Computed values

Compound  Symmetry  Case  Method  Remark  Result
tetragonal Co₂ZnGe  No. 123  -  hybrid DFT (HSE06)  -  electronic DOS in a window of about ±0.4 eV centered on the Fermi energy 0.368 states/eV per atom
rhombohedral Mg₄PdZn₂  No. 166  Mn atom occupying a Mg lattice site (MnMg) (7-fold site), 1 in 16  DFT (PBEsol)  -  electronic DOS in a window of about ±0.4 eV centered on the Fermi energy 0.366 states/eV per atom; spin polarization near E_F -11.82 %; cell spin magnetic moment 3.846 Bohr magnetons; maximum spin magnetic moment on a single atom 3.709 Bohr magnetons
monoclinic V₂Al₃  No. 12  Ge atom occupying an Al lattice site (Ge_Al) (14-fold site), 16.7% Ge  DFT (LDA)  doubtful: the average over energy may be far from the value at the Fermi level itself, and can even change the other way  electronic DOS in a window of about ±0.4 eV centered on the Fermi energy 0.531 states/eV per atom
tetragonal RuZnSn₄  No. 140  neutral vacancy on the Sn sublattice (VSn), 24-atom cell  hybrid DFT (HSE06)  -  electronic DOS in a window of about ±0.4 eV centered on the Fermi energy 0.233 states/eV per atom
tetragonal YV₄Fe₈  No. 139  Ti atom occupying a vanadium lattice site (Ti_V), 1 in 8  DFT (r2SCAN)  doubtful  electronic DOS in a window of about ±0.4 eV centered on the Fermi energy 0.753 states/eV per atom; spin polarization near E_F -2.79 %; cell spin magnetic moment 20.67 Bohr magnetons; maximum spin magnetic moment on a single atom 2.285 Bohr magnetons
tetragonal Ag₆InSb  No. 123  Au atom occupying an Ag lattice site (AuAg) (next to 8 Ag, 2 In and 2 Sb), 1 in 24  HISS  -  electronic DOS in a window of about ±0.4 eV centered on the Fermi energy 0.220 states/eV per atom
cubic perovskite BaMoO₃  -  Se atom occupying a Mo lattice site (SeMo), 1 in 8  hybrid DFT (HSE06)  -  electronic DOS in a window of about ±0.4 eV centered on the Fermi energy 0.262 states/eV per atom
Cu3PSe4  P-43m  Sb substituting for Se, 1 in 16  OFR2  -  electronic DOS in a window of about ±0.4 eV centered on the Fermi energy 0.394 states/eV per atom